DFT results

| Formula | Space group | Theory | Calculated band-gap energy [eV] |
|---|---|---|---|
| orthorhombic ordered Ba0.5Sr0.5RuO3 | Imm2, orthorhombic | SCAN | 0.00 |